Relaxed structures from a DFT study of these cases:
- N on O's site with added F near the interface of amorphous HfO2 on amorphous In2O3
- N on O's site near the interface of amorphous HfO2 on amorphous In2O3

They can include metastable forms and reference structures, such as a clean host or a free molecule. Learned potentials proposed many of the starting structures, and made any amorphous part.

A periodic cell (Hf40In52NO157, charge +3), relaxed in r2SCAN:
250
Lattice="11 0 0 0 11 0 0 0 26.2338" pbc="T T T"
O 10.891 9.531 -0.001
Hf 5.335 5.527 0.148
Hf 7.722 8.229 0.232
O 5.832 9.545 0.232
O 9.513 7.248 0.33
O 10.904 4.62 0.374
O 1.077 0.896 0.525
In 9.802 0.259 0.634
O 3.748 6.585 0.609
O 7.694 0.933 0.738
In 1.667 5.777 0.765
O 2.675 3.759 0.972
O 2.776 9.74 1.122
In 0.719 2.938 1.304
In 5.705 0.438 1.362
In 4.343 8.413 1.441
O 3.764 1.359 1.563
O 8.659 9.504 1.655
O 9.882 2.047 1.838
O 6.534 7.579 1.857
In 10.639 8.476 1.917
In 7.907 2.916 1.954
O 5.521 4.795 1.989
O 1.381 7.392 2.203
In 2.115 0.241 2.423
O 6.069 2.158 2.602
In 4.177 3.2 2.61
O 0.905 4.871 2.825
O 8.131 4.754 3.128
O 0.168 10.317 3.075
O 1.312 2.055 3.24
O 5.598 10.29 3.209
In 7.401 9.17 3.289
In 6.336 6.105 3.403
In 10.063 5.514 3.546
O 4.226 7.608 3.457
O 9.734 7.603 3.677
In 2.353 6.59 3.821
In 10.278 1.524 3.874
O 8.249 2.006 4.011
O 3.452 4.651 4.088
In 6.321 1.015 4.516
In 1.546 3.718 4.541
O 2.667 10.664 4.475
O 4.291 2.125 4.563
O 6.9 7.689 4.665
O 10.36 3.595 4.794
In 4.229 9.174 4.89
O 7.878 10.414 4.941
In 0.782 9.737 5.024
In 8.111 3.777 5.198
O 6.282 5.148 5.371
O 2.223 8.189 5.365
O 1.214 5.733 5.487
O 9.093 5.678 5.648
In 8.797 7.731 5.629
O 10.729 0.6 5.68
In 4.701 3.817 5.75
In 3.236 1.025 6.065
O 6.644 2.509 6.069
O 5.096 10.807 6.086
O 1.88 2.734 6.352
O 10.33 8.995 6.468
In 8.974 10.775 6.623
In 10.699 4.917 6.753
In 5.912 6.566 6.933
O 4.545 8.161 6.859
In 2.523 6.849 7.002
O 4.051 5.36 7.129
O 7.472 8.203 7.263
O 1.939 0.059 7.54
In 0.418 1.726 7.489
O 4.231 2.508 7.454
O 9.903 3.18 7.582
In 5.811 9.662 7.808
In 6.121 1.769 7.974
O 7.484 0.137 8.124
O 1.43 5.169 8.079
O 10.151 0.244 8.361
O 9.567 5.969 8.443
In 0.393 9.534 8.414
In 2.984 3.857 8.491
O 1.578 7.819 8.658
O 7.096 3.282 8.912
O 4.799 0.283 8.997
O 6.414 6.329 8.973
In 8.199 7.478 9.11
O 1.585 2.355 9.337
In 9.056 3.797 9.406
In 2.761 0.617 9.524
In 0.368 6.199 9.517
O 9.719 8.849 9.646
O 6.336 9.235 9.815
In 8.756 0.043 10.001
In 6.111 4.616 10.142
O 4.134 4.151 10.17
O 1.384 10.194 10.212
O 10.617 4.589 10.543
O 9.568 1.945 10.613
O 3.75 7.186 10.921
In 2.191 8.451 10.875
In 5.41 10.903 11.036
In 5.786 7.75 11.142
In 0.495 2.812 11.164
O 7.898 4.268 11.289
O 7.987 7.338 11.268
O 0.661 7.085 11.37
O 3.625 0.874 11.454
O 7.188 0.804 11.576
In 9.868 8.192 11.794
O 1.936 4.296 11.922
O 5.816 5.831 11.941
O 9.181 10.178 11.942
In 3.756 5.279 12.007
In 8.351 2.523 12.357
O 5.734 9.376 12.577
O 1.011 1.492 12.789
In 7.853 5.766 12.771
In 0.327 5.378 12.866
In 3.058 2.208 13.021
O 10.261 3.572 13.003
N 2.542 9.23 13.016
O 4.542 3.583 13.14
In 7.481 10.285 13.28
In 10.628 10.912 13.263
O 9.665 6.701 13.356
O 3.256 8.3 13.419
O 0.241 8.95 13.369
O 9.216 1.345 13.923
O 7.153 3.143 14.047
O 4.064 5.929 14.32
O 1.615 3.763 14.445
O 3.679 0.959 14.596
O 6.961 5.706 14.623
O 8.781 9.164 14.643
Hf 0.12 2.538 14.654
O 0.903 6.336 14.685
Hf 5.464 4.167 14.822
In 2.246 10.435 14.899
O 6.915 0.264 15.067
Hf 10.568 7.908 15.11
O 0.473 0.447 15.183
Hf 4.477 7.841 15.15
Hf 7.974 2.099 15.615
Hf 2.446 5.308 15.576
O 6.311 8.202 15.631
O 9.63 3.477 15.657
O 1.36 8.689 15.721
O 3.934 9.649 15.912
O 3.663 3.719 15.995
Hf 4.958 0.593 16.167
O 5.95 2.499 16.257
O 9.349 6.374 16.274
Hf 7.309 6.656 16.445
Hf 8.121 9.944 16.454
O 9.143 0.702 16.575
O 3.398 7.04 16.589
O 0.849 2.345 16.687
O 5.759 5.285 16.714
O 10.09 9.23 16.868
Hf 9.441 4.582 17.331
Hf 0.085 0.648 17.439
O 1.731 4.934 17.401
O 6.242 10.532 17.371
O 8.04 3.111 17.507
Hf 2.179 8.381 17.546
O 3.652 1.039 17.587
Hf 2.584 2.991 17.684
O 7.825 8.253 17.712
O 1.55 10.298 17.876
Hf 6.268 3.913 18.037
O 0.61 7.356 18.19
O 7.722 5.511 18.257
O 4.438 3.295 18.572
O 10.624 4.338 18.845
Hf 9.874 8.527 18.816
O 8.475 10.27 18.783
O 1.514 1.543 18.988
O 10.081 1.46 19.038
Hf 6.554 9.588 19.101
O 3.19 8.946 19.267
Hf 2.945 0.052 19.409
Hf 1.211 5.702 19.448
O 5.842 7.76 19.436
O 3.14 6.201 19.589
O 2.151 3.778 19.652
O 4.999 10.694 19.847
O 9.055 7.112 19.92
O 6.134 4.421 20.088
Hf 0.254 2.807 20.158
O 10.508 9.789 20.226
Hf 7.145 6.332 20.268
Hf 8.926 0.51 20.416
Hf 4.106 3.565 20.531
O 7.211 1.725 20.569
Hf 4.038 7.545 20.602
O 0.535 7.3 20.721
O 3.664 1.603 20.81
O 7.191 10.156 21.027
O 0.312 4.81 21.215
O 1.937 10.64 21.219
O 9.584 2.388 21.334
O 8.443 5.053 21.316
Hf 5.639 0.694 21.53
O 5.497 6.562 21.621
Hf 7.471 3.401 21.827
Hf 0.85 9.002 21.758
Hf 9.895 6.458 21.878
O 1.089 2.36 22.005
O 3.216 4.659 21.953
O 7.81 7.521 21.994
O 5.391 2.778 22.14
O 2.789 7.922 22.127
O 9.337 0.03 22.347
O 10.013 8.45 22.657
O 4.265 10.811 22.69
Hf 2.495 0.977 22.81
Hf 8.042 9.487 22.872
Hf 1.328 4.365 23.044
O 6.501 4.69 23.242
Hf 10.248 1.674 23.277
O 0.511 6.326 23.322
O 6.782 0.255 23.462
O 8.254 2.716 23.499
Hf 6.631 6.698 23.484
Hf 4.455 4.342 23.574
O 6.194 8.736 23.677
O 0.833 0.481 23.822
O 2.975 2.775 23.786
O 1.164 8.93 23.847
O 9.021 6.255 23.924
O 10.779 3.535 24.021
Hf 2.652 7.253 24.114
O 4.687 6.319 24.203
O 2.547 5.19 24.444
Hf 5.048 10.255 24.524
Hf 10.459 7.831 24.726
O 3.162 0.392 24.827
O 8.6 9.013 24.796
O 9.339 1.026 24.992
O 3.539 8.878 24.952
Hf 7.421 1.725 25.071
In 9.375 4.637 25.222
O 5.475 1.115 25.52
O 4.925 3.813 25.488
Hf 1.78 10.085 25.535
O 6.872 6.573 25.601
O 1.26 7.323 25.655
In 3.475 2.225 25.846
O 7.839 3.541 26.118

A periodic cell (Hf40In52NO157, charge +4, net moment 1 μB), relaxed in r2SCAN:
250
Lattice="11 0 0 0 11 0 0 0 26.2338" pbc="T T T"
O 10.886 9.525 0.023
Hf 5.373 5.543 0.195
O 5.841 9.527 0.238
O 9.507 7.234 0.315
Hf 7.71 8.242 0.258
O 10.935 4.606 0.422
O 1.084 0.862 0.541
In 9.807 0.257 0.612
O 3.768 6.584 0.619
O 7.717 0.914 0.721
In 1.692 5.778 0.778
O 2.703 3.742 0.973
O 2.808 9.711 1.144
In 0.758 2.915 1.338
In 5.733 0.402 1.38
In 4.375 8.388 1.52
O 3.782 1.327 1.571
O 8.652 9.449 1.711
O 9.911 2.014 1.847
O 6.527 7.484 1.857
In 7.935 2.866 1.983
O 5.537 4.729 1.997
In 10.633 8.434 1.956
O 1.397 7.379 2.225
In 2.145 0.196 2.458
O 6.096 2.1 2.634
In 4.196 3.137 2.646
O 0.985 4.854 2.873
O 8.203 4.673 3.121
O 0.181 10.274 3.108
O 5.614 10.195 3.199
O 1.359 2.005 3.254
In 7.406 9.057 3.349
In 6.455 5.958 3.413
O 4.21 7.535 3.494
In 10.106 5.419 3.599
O 9.785 7.521 3.742
In 2.343 6.507 3.849
In 10.31 1.431 3.862
O 8.267 1.895 4.045
O 3.487 4.524 4.149
In 6.339 0.907 4.535
O 2.671 10.552 4.486
O 4.329 1.963 4.599
In 1.561 3.645 4.604
O 10.401 3.491 4.745
O 6.964 7.536 4.696
In 4.217 9.043 4.952
O 7.831 10.301 5.003
In 0.787 9.645 5.057
In 8.224 3.594 5.322
O 6.355 4.925 5.332
O 2.229 8.095 5.434
O 1.249 5.632 5.547
O 10.71 0.52 5.687
O 9.115 5.541 5.698
In 8.852 7.594 5.712
In 4.756 3.64 5.778
In 3.208 0.878 6.078
O 6.692 2.332 6.18
O 5.087 10.631 6.162
O 1.872 2.618 6.406
O 10.323 8.94 6.496
In 8.969 10.686 6.645
In 10.725 4.933 6.896
In 6.014 6.306 6.913
O 4.595 7.893 6.874
In 2.607 6.713 7.048
O 4.138 5.155 7.171
O 7.452 7.947 7.341
O 9.729 3.097 7.42
In 0.366 1.63 7.479
O 4.203 2.272 7.477
O 1.869 10.917 7.532
In 6.018 1.397 7.943
In 5.816 9.36 7.86
O 1.536 5.05 8.109
O 10.08 6.47 8.241
O 7.455 10.837 8.177
O 10.137 0.159 8.39
In 2.985 3.65 8.468
In 0.331 9.322 8.456
O 6.907 5.609 8.723
O 1.731 7.727 8.736
O 4.7 10.919 8.993
In 8.32 7.166 9.107
O 6.903 2.565 9.347
In 8.83 3.279 9.316
O 1.523 2.231 9.372
In 2.669 0.452 9.482
In 0.588 5.983 9.677
O 9.559 8.858 9.701
O 6.283 8.885 9.914
O 10.373 4.371 10.04
In 8.72 10.836 10.029
O 4.092 3.959 10.177
In 6.094 4.34 10.18
O 1.349 10.022 10.273
O 9.521 1.707 10.743
In 2.313 8.326 10.821
O 3.866 7.088 10.995
In 5.333 10.553 10.996
In 0.373 2.969 11.135
O 7.904 4.017 11.255
O 8.091 7.001 11.274
O 3.6 0.613 11.393
O 0.601 7.181 11.386
In 5.928 7.467 11.374
O 1.667 4.741 11.489
O 7.065 0.432 11.684
In 9.808 8.175 11.753
In 3.69 5.159 11.926
O 5.841 5.513 11.977
O 9.169 10.096 12.137
In 8.034 2.223 12.261
O 5.569 9.139 12.705
O 0.968 1.749 12.764
In 8.258 5.386 12.825
In 3.119 1.903 12.906
O 10.143 4.025 12.974
In 0.481 5.653 13.033
O 4.319 3.512 13.118
O 2.75 8.667 13.098
In 10.578 0.103 13.29
O 0.604 9.236 13.275
N 1.904 9.634 13.432
In 7.365 9.997 13.434
O 9.736 6.955 13.483
O 9.285 1.636 13.897
O 7.012 3.027 13.924
O 4.035 6.049 14.11
O 1.549 4.096 14.284
O 3.73 0.995 14.621
Hf 0.089 2.82 14.597
O 7.151 5.521 14.578
Hf 4.338 8.104 14.631
Hf 5.441 4.211 14.676
O 8.907 9.308 14.767
O 0.905 6.522 14.893
O 6.213 8.048 14.981
O 6.996 0.295 15.074
O 0.434 0.686 15.154
Hf 10.494 7.963 15.332
In 2.24 10.743 15.413
Hf 7.996 2.24 15.586
O 9.578 3.682 15.648
Hf 2.542 5.474 15.558
O 1.275 8.882 15.784
O 3.63 3.794 15.91
O 4.054 9.733 15.902
Hf 5.057 0.711 16.184
O 5.954 2.639 16.179
O 9.259 6.554 16.312
Hf 7.146 6.786 16.256
O 3.438 7.245 16.287
O 9.198 0.91 16.603
O 0.87 2.574 16.61
O 5.669 5.378 16.56
Hf 8.211 10.13 16.581
O 10.022 9.206 17.042
Hf 9.335 4.767 17.353
O 1.882 5.103 17.414
O 7.281 8.479 17.378
Hf 0.113 0.906 17.454
O 3.633 1.135 17.507
O 7.993 3.248 17.497
Hf 2.315 8.451 17.455
O 6.379 10.935 17.49
Hf 2.612 3.142 17.649
O 1.587 10.46 17.745
Hf 6.218 4.071 17.958
O 0.734 7.449 18.129
O 7.598 5.683 18.185
O 4.441 3.375 18.542
O 10.64 4.491 18.763
O 8.539 10.222 18.82
O 1.506 1.687 18.941
O 10.061 1.601 19.04
Hf 10.152 8.632 19.029
Hf 6.55 9.69 19.076
O 3.176 9.08 19.213
Hf 2.957 0.169 19.397
Hf 1.263 5.815 19.4
O 5.816 7.889 19.473
O 2.167 3.902 19.632
O 3.169 6.361 19.572
O 8.947 7.33 19.82
O 4.984 10.771 19.851
O 6.113 4.529 20.047
Hf 0.245 2.958 20.152
Hf 7.099 6.443 20.262
O 10.596 10.036 20.343
Hf 8.925 0.596 20.427
Hf 4.13 3.659 20.52
O 7.221 1.809 20.578
O 0.421 7.528 20.608
Hf 4.04 7.702 20.614
O 3.673 1.699 20.78
O 7.191 10.235 21.014
O 0.319 4.955 21.159
O 8.463 5.158 21.235
O 2.003 10.722 21.204
O 9.593 2.499 21.331
Hf 5.65 0.777 21.534
O 5.466 6.676 21.615
Hf 7.488 3.5 21.809
Hf 0.885 9.142 21.848
O 3.223 4.735 21.938
Hf 9.871 6.573 21.88
O 1.109 2.487 21.968
O 7.818 7.579 22.007
O 5.401 2.864 22.117
O 2.738 8.02 22.117
O 9.273 0.152 22.362
O 10.005 8.56 22.675
O 4.271 10.91 22.702
Hf 2.503 1.075 22.805
Hf 8.026 9.575 22.889
Hf 1.325 4.461 23.011
O 6.502 4.79 23.183
O 0.547 6.445 23.238
Hf 10.24 1.775 23.271
O 6.776 0.319 23.471
O 8.224 2.781 23.486
Hf 6.6 6.782 23.49
Hf 4.456 4.41 23.57
O 6.167 8.816 23.64
O 0.81 0.533 23.708
O 3.006 2.834 23.785
O 9.077 6.305 23.916
O 1.162 8.996 23.906
O 10.771 3.646 23.993
Hf 2.639 7.302 24.121
O 4.667 6.389 24.185
O 2.536 5.24 24.428
Hf 5.035 10.304 24.531
Hf 10.451 7.889 24.746
O 3.13 0.442 24.834
O 8.567 9.05 24.816
O 3.539 8.925 24.946
O 9.364 1.113 24.992
Hf 7.431 1.78 25.076
In 9.395 4.72 25.288
O 5.484 1.141 25.547
O 4.963 3.863 25.468
O 6.877 6.599 25.578
Hf 1.806 10.112 25.603
O 1.248 7.312 25.653
In 3.529 2.259 25.853
O 7.865 3.568 26.144

A periodic cell (Hf40In52NO157, charge +2, net moment 1 μB), relaxed in r2SCAN:
250
Lattice="11 0 0 0 11 0 0 0 26.2338" pbc="T T T"
O 10.854 9.45 0.006
Hf 5.263 5.443 0.144
O 10.951 4.46 0.191
Hf 7.713 8.181 0.273
O 5.786 9.467 0.271
O 9.483 7.186 0.361
O 1.062 0.791 0.525
In 9.746 0.178 0.601
O 7.653 0.868 0.706
O 3.684 6.495 0.669
In 1.593 5.653 0.804
O 2.688 3.64 0.98
O 2.667 9.584 1.176
In 0.669 2.819 1.302
In 5.709 0.358 1.401
In 4.321 8.344 1.425
O 3.749 1.227 1.585
O 8.647 9.493 1.658
O 9.854 1.897 1.853
In 7.916 2.854 1.937
O 5.535 4.761 1.985
O 6.614 7.584 1.98
In 10.602 8.441 1.951
O 1.12 7.095 2.385
In 2.096 0.143 2.452
O 6.046 2.123 2.569
In 4.163 3.138 2.591
O 0.739 4.527 2.657
O 8.264 4.699 3.071
O 0.202 10.171 3.155
O 1.261 1.886 3.284
In 6.558 5.997 3.349
O 5.665 10.24 3.292
O 4.161 7.674 3.442
In 7.49 9.07 3.4
In 10.181 5.548 3.587
O 9.492 7.622 3.662
In 10.214 1.384 3.924
In 2.412 6.582 3.934
O 8.2 1.956 3.958
O 3.353 4.596 4.064
In 6.346 0.982 4.539
O 4.278 2.08 4.548
In 1.449 3.625 4.473
O 2.69 10.611 4.542
O 6.864 7.562 4.848
O 10.31 3.402 4.879
In 4.305 9.196 4.895
O 7.969 10.429 4.917
O 0.851 5.684 5.122
In 0.843 9.686 5.119
In 8.155 3.694 5.18
O 6.286 4.994 5.205
O 2.304 8.1 5.484
O 9.06 5.604 5.636
In 4.667 3.789 5.694
In 8.918 7.649 5.722
O 10.688 0.494 5.757
In 3.223 1.038 6.087
O 6.643 2.492 6.08
O 5.104 10.835 6.149
O 1.857 2.77 6.355
O 10.517 8.875 6.542
In 6.002 6.547 6.658
In 8.939 10.54 6.737
In 10.72 4.922 6.759
O 4.687 8.194 6.875
O 4.099 5.407 7
In 2.794 7.067 7.247
O 7.826 8.62 7.247
In 0.358 1.709 7.468
O 4.204 2.532 7.461
O 1.947 0.104 7.597
O 9.948 3.212 7.665
In 5.855 9.738 7.867
In 6.101 1.867 8.006
O 1.47 5.416 7.971
O 7.468 0.286 8.165
O 10.117 0.172 8.446
In 2.93 3.951 8.404
O 9.561 5.96 8.375
In 0.487 9.586 8.526
O 6.666 6.221 8.582
O 1.811 7.991 8.811
O 7.13 3.242 9.076
In 8.178 7.599 9.105
O 4.83 0.298 9.164
O 1.581 2.455 9.271
In 9.089 4.016 9.412
In 0.336 6.465 9.477
In 2.756 0.719 9.572
O 10.1 8.364 9.628
O 6.557 9.036 9.65
In 8.646 0.438 9.985
O 4.142 4.377 10.023
In 6.142 4.799 10.031
O 1.395 10.324 10.346
O 10.727 4.782 10.545
O 9.627 2.178 10.613
O 3.831 7.3 10.839
In 0.568 2.962 11.105
In 2.262 8.574 11.06
In 5.337 0.366 11.253
O 7.938 4.475 11.267
O 7.99 7.49 11.296
In 5.774 8.016 11.259
O 3.562 1.305 11.443
O 0.805 7.123 11.457
O 7.232 1.094 11.562
O 9.236 10.288 11.705
O 5.843 5.993 11.84
In 9.92 8.243 11.777
In 3.802 5.4 11.921
O 2.027 4.319 12.001
In 8.407 2.759 12.38
O 5.92 9.753 12.429
O 1.001 1.625 12.727
In 0.352 5.468 12.823
In 7.819 5.943 12.767
N 2.994 9.387 12.943
In 10.72 0.022 13.034
O 10.285 3.665 13.027
O 4.625 3.705 13.089
In 2.998 2.46 13.152
In 7.672 10.533 13.238
O 0.151 9.054 13.344
O 9.673 6.763 13.352
O 3.797 8.428 13.396
O 9.168 1.319 13.822
O 7.171 3.209 14.086
O 4.052 5.941 14.371
O 1.628 3.74 14.477
O 3.679 1.031 14.582
Hf 0.103 2.545 14.639
O 6.902 5.795 14.605
O 8.715 9.193 14.607
O 0.879 6.347 14.7
In 2.268 10.398 14.71
Hf 5.45 4.223 14.825
Hf 10.542 7.981 15.043
O 6.881 0.305 15.071
O 0.51 0.475 15.076
Hf 4.484 7.85 15.212
Hf 7.929 2.106 15.628
Hf 2.425 5.349 15.591
O 9.609 3.452 15.661
O 6.323 8.253 15.691
O 1.333 8.736 15.67
O 3.653 3.74 15.993
O 3.876 9.666 15.959
Hf 4.911 0.59 16.153
O 5.928 2.517 16.274
O 9.316 6.36 16.271
Hf 8.069 9.932 16.418
O 9.129 0.687 16.525
Hf 7.303 6.667 16.462
O 3.322 7.042 16.62
O 0.824 2.346 16.674
O 5.749 5.311 16.728
O 10.047 9.213 16.835
Hf 9.425 4.576 17.325
Hf 0.055 0.647 17.386
O 1.709 4.926 17.414
O 6.217 10.538 17.373
O 8.023 3.105 17.518
Hf 2.119 8.42 17.504
O 3.627 1.039 17.598
Hf 2.564 2.987 17.672
O 7.816 8.247 17.738
O 1.471 10.3 17.914
Hf 6.246 3.912 18.031
O 0.586 7.36 18.204
O 7.708 5.502 18.272
O 4.415 3.3 18.566
O 10.604 4.326 18.844
Hf 9.835 8.515 18.797
O 8.45 10.269 18.768
O 10.068 1.421 19.017
O 1.498 1.544 18.977
Hf 6.531 9.571 19.088
O 3.152 8.919 19.244
Hf 2.909 0.035 19.396
Hf 1.203 5.69 19.445
O 5.823 7.736 19.436
O 2.131 3.76 19.649
O 3.137 6.151 19.649
O 9.037 7.103 19.935
O 4.963 10.649 19.854
Hf 0.234 2.781 20.14
O 6.115 4.395 20.1
O 10.457 9.746 20.248
Hf 7.121 6.314 20.283
Hf 8.911 0.469 20.403
Hf 4.078 3.537 20.524
O 7.18 1.68 20.567
Hf 4.014 7.545 20.606
O 3.643 1.57 20.805
O 0.524 7.268 20.751
O 7.163 10.108 21.026
O 0.297 4.783 21.211
O 1.911 10.596 21.212
O 9.561 2.341 21.314
O 8.427 5.019 21.315
Hf 5.611 0.651 21.526
O 5.472 6.556 21.636
Hf 7.441 3.365 21.809
Hf 0.819 8.968 21.777
Hf 9.873 6.423 21.88
O 1.074 2.314 21.983
O 3.187 4.599 21.964
O 7.787 7.476 22.016
O 5.366 2.736 22.141
O 2.77 7.888 22.153
O 9.292 10.982 22.342
O 9.989 8.407 22.684
O 4.238 10.765 22.696
Hf 2.46 0.926 22.805
Hf 8.013 9.439 22.878
Hf 1.298 4.313 23.034
O 6.472 4.655 23.235
Hf 10.213 1.614 23.252
O 0.474 6.272 23.347
O 6.748 0.198 23.467
O 8.201 2.659 23.48
Hf 6.6 6.655 23.511
Hf 4.425 4.274 23.572
O 6.158 8.687 23.686
O 0.791 0.414 23.788
O 2.951 2.703 23.797
O 10.708 3.486 23.924
O 8.97 6.212 23.943
O 1.138 8.856 23.881
Hf 2.613 7.185 24.136
O 4.654 6.253 24.227
O 2.523 5.124 24.44
Hf 5.008 10.194 24.525
O 3.115 0.307 24.832
Hf 10.431 7.757 24.754
O 8.561 8.952 24.814
O 9.306 0.987 24.976
O 3.518 8.799 24.996
Hf 7.372 1.666 25.055
In 9.335 4.547 25.173
O 5.434 1.028 25.529
O 4.913 3.72 25.475
Hf 1.749 10.003 25.567
O 6.794 6.545 25.663
O 1.232 7.243 25.705
In 3.458 2.127 25.858
O 7.813 3.474 26.106

A periodic cell (Hf40In52NO157, charge +3), relaxed in r2SCAN:
250
Lattice="11 0 0 0 11 0 0 0 26.2338" pbc="T T T"
O 10.898 9.535 0.021
Hf 5.353 5.561 0.166
O 5.842 9.544 0.237
O 9.509 7.256 0.335
Hf 7.715 8.25 0.256
O 10.916 4.615 0.404
O 1.088 0.886 0.526
In 9.801 0.259 0.618
O 3.751 6.608 0.601
O 7.711 0.924 0.718
In 1.672 5.787 0.808
O 2.692 3.763 0.969
O 2.801 9.742 1.137
In 0.744 2.929 1.312
In 5.724 0.429 1.369
In 4.363 8.412 1.496
O 3.777 1.355 1.563
O 8.656 9.488 1.697
O 9.902 2.031 1.829
O 6.529 7.538 1.865
In 7.929 2.897 1.965
O 5.52 4.78 1.987
In 10.635 8.473 1.959
O 1.397 7.42 2.229
In 2.136 0.234 2.443
O 6.084 2.143 2.604
In 4.184 3.183 2.628
O 0.959 4.896 2.846
O 8.178 4.714 3.113
O 0.18 10.314 3.104
O 1.346 2.05 3.238
O 5.61 10.247 3.197
In 7.406 9.111 3.337
In 6.433 6.017 3.403
O 4.207 7.591 3.483
In 10.087 5.469 3.58
O 9.744 7.563 3.713
In 10.298 1.48 3.851
In 2.341 6.57 3.858
O 8.258 1.949 4.014
O 3.462 4.598 4.12
In 6.331 0.97 4.515
O 2.678 10.621 4.469
O 4.318 2.057 4.572
In 1.54 3.703 4.579
O 10.379 3.544 4.72
O 6.94 7.597 4.692
In 4.218 9.121 4.925
O 7.843 10.364 4.978
In 0.798 9.728 5.069
In 8.202 3.665 5.281
O 6.335 5.018 5.334
O 2.224 8.161 5.422
O 1.216 5.698 5.521
O 10.704 0.58 5.675
O 9.103 5.601 5.676
In 8.842 7.656 5.691
In 4.727 3.745 5.756
In 3.216 0.97 6.057
O 6.682 2.415 6.123
O 5.093 10.736 6.116
O 1.862 2.684 6.373
O 10.323 8.988 6.478
In 8.963 10.741 6.638
In 10.712 4.99 6.877
In 5.98 6.44 6.886
O 4.579 8.029 6.856
O 4.108 5.275 7.139
In 2.577 6.809 7.06
O 7.463 8.086 7.3
O 4.212 2.402 7.442
O 9.761 3.16 7.427
In 0.374 1.69 7.472
O 1.887 10.988 7.48
In 5.815 9.502 7.819
In 6.039 1.539 7.919
O 1.519 5.114 8.089
O 7.461 10.969 8.158
O 9.992 6.442 8.274
O 10.136 0.217 8.367
In 0.324 9.386 8.44
In 2.989 3.743 8.48
O 1.683 7.784 8.74
O 6.729 5.902 8.791
O 4.723 0.087 8.956
In 8.282 7.313 9.095
O 6.944 2.814 9.201
In 8.903 3.369 9.345
O 1.547 2.292 9.35
In 2.678 0.509 9.454
In 0.571 6.037 9.663
O 9.579 8.916 9.696
O 6.276 9.058 9.854
In 8.738 10.902 10.044
O 10.447 4.392 10.131
O 4.095 4.082 10.18
In 6.093 4.46 10.164
O 1.301 10.134 10.194
O 9.535 1.777 10.702
O 3.751 7.195 11.005
In 2.196 8.471 10.962
In 5.374 10.741 10.973
In 0.426 2.909 11.188
In 5.802 7.633 11.247
O 7.886 4.125 11.286
O 7.995 7.196 11.258
O 3.591 0.691 11.37
O 0.573 7.149 11.397
O 1.703 4.707 11.577
O 7.116 0.594 11.653
In 9.812 8.185 11.78
O 5.818 5.694 11.93
In 3.686 5.244 11.974
O 9.123 10.11 12.103
In 8.221 2.36 12.334
O 5.54 9.257 12.643
O 1.02 1.608 12.811
In 7.961 5.614 12.759
In 3.128 1.989 12.902
O 10.228 3.752 12.941
In 0.379 5.532 13.04
O 4.407 3.532 13.076
N 1.945 9.235 13.092
O 9.649 6.817 13.434
O 0.426 8.968 13.365
In 7.331 10.058 13.383
In 10.46 10.856 13.527
O 2.679 8.149 13.557
O 9.3 1.513 13.968
O 7.034 2.939 13.989
O 4.09 5.904 14.214
O 1.573 4.007 14.291
O 3.799 0.923 14.538
Hf 0.142 2.68 14.591
O 7.06 5.45 14.598
Hf 5.434 4.099 14.747
Hf 4.369 7.933 14.742
O 8.983 9.361 14.694
O 0.827 6.383 14.95
In 2.298 10.501 14.864
O 6.306 8.019 14.968
O 6.99 0.219 15.104
O 0.542 0.568 15.207
Hf 10.531 7.913 15.288
Hf 8.009 2.142 15.623
O 9.615 3.572 15.643
Hf 2.516 5.384 15.576
O 1.25 8.912 15.808
O 3.624 3.694 15.924
O 3.978 9.655 15.906
Hf 5.003 0.622 16.203
O 5.951 2.534 16.239
O 9.219 6.46 16.259
Hf 7.155 6.713 16.285
O 3.424 7.146 16.362
O 9.239 0.78 16.614
O 0.905 2.509 16.622
O 5.683 5.293 16.63
Hf 8.199 10.033 16.569
O 9.954 9.004 17.018
Hf 9.373 4.694 17.316
O 1.907 5.015 17.44
O 7.246 8.403 17.407
Hf 2.329 8.488 17.445
Hf 0.175 0.821 17.45
O 3.595 1.018 17.54
O 8.03 3.176 17.503
O 6.361 10.852 17.483
Hf 2.625 3.056 17.672
Hf 6.254 3.983 18
O 0.805 7.393 18.129
O 1.392 10.29 18.057
O 7.643 5.605 18.214
O 4.466 3.284 18.562
O 10.662 4.443 18.758
O 8.556 10.162 18.808
O 10.094 1.534 19.035
O 1.533 1.643 18.956
Hf 10.224 8.601 19.028
Hf 6.56 9.648 19.088
O 3.267 9.007 19.212
Hf 2.949 0.103 19.432
Hf 1.3 5.766 19.39
O 5.851 7.847 19.523
O 3.22 6.245 19.638
O 2.179 3.842 19.652
O 9.018 7.282 19.82
O 5.002 10.751 19.865
Hf 0.253 2.914 20.14
O 6.135 4.485 20.067
Hf 7.147 6.401 20.244
Hf 8.951 0.544 20.423
O 10.55 9.986 20.417
Hf 4.133 3.627 20.525
O 7.233 1.779 20.577
O 0.471 7.507 20.611
Hf 4.066 7.63 20.637
O 3.669 1.664 20.813
O 7.211 10.211 21.018
O 0.333 4.931 21.156
O 2.003 10.676 21.232
O 9.602 2.464 21.321
O 8.479 5.129 21.264
Hf 5.662 0.752 21.533
O 5.503 6.604 21.636
Hf 7.498 3.467 21.809
Hf 9.895 6.552 21.87
Hf 0.892 9.102 21.867
O 1.108 2.451 21.976
O 3.231 4.699 21.951
O 7.841 7.562 21.992
O 5.412 2.84 22.125
O 2.77 7.98 22.144
O 9.271 0.139 22.383
O 10.018 8.53 22.695
O 4.282 10.881 22.704
Hf 2.521 1.056 22.807
Hf 8.04 9.55 22.886
Hf 1.338 4.443 23.006
O 6.528 4.748 23.223
O 0.546 6.42 23.243
Hf 10.258 1.75 23.266
O 6.785 0.296 23.476
O 8.252 2.763 23.485
Hf 6.638 6.748 23.482
Hf 4.473 4.393 23.568
O 6.187 8.786 23.648
O 0.829 0.509 23.733
O 3.01 2.819 23.789
O 9.066 6.295 23.919
O 1.175 8.969 23.919
O 10.786 3.622 23.99
Hf 2.656 7.286 24.147
O 4.696 6.365 24.206
O 2.551 5.227 24.421
Hf 5.05 10.291 24.53
O 3.151 0.437 24.831
Hf 10.454 7.873 24.758
O 8.582 9.052 24.82
O 9.376 1.106 24.998
O 3.548 8.919 24.963
Hf 7.439 1.764 25.067
In 9.39 4.683 25.25
O 5.487 1.142 25.533
O 4.953 3.858 25.477
O 6.886 6.601 25.591
Hf 1.806 10.127 25.586
O 1.241 7.287 25.659
In 3.521 2.262 25.85
O 7.857 3.561 26.128
